First-principles data

| formula | case | functional | remark | result |
|---|---|---|---|---|
| F on O's site in amorphous Ga-Zn oxide (Ga:Zn = 2:1) | at an O site originally bonded to Ga at 1.84 Å, Ga at 1.86 Å, Ga at 1.87 Å | DD-PBE0 | a learned potential made the glass; not checked against measurements; one site in one model; the ion has left its site, so it's more like an interstitial near a neutral vacancy | charge-state transition level (-/+) under the CBM 0.46 eV |
| the reaction MoO2Br2* → MoOBr2* + O* on Mo(110) precovered with 10.7 O per nm² | 1.12 nm² cell | rev-vdW-DF2 | this method missed its lab check on clean surfaces' barriers; the layer rearranges into a higher form than its reference, and a lower one may exist; it may split as it lands; the layer has a lower arrangement that the search missed; the saddle has no imaginary mode on a rigid slab; an earlier saddle may be higher | forward activation barrier from the adsorbed reactant 0.64 eV |